Simulation summary

Y4N2S3 (Pnnm), small electron polaron / r²SCAN (remark: no self-trapped carrier was found) / EST: 0.00 eV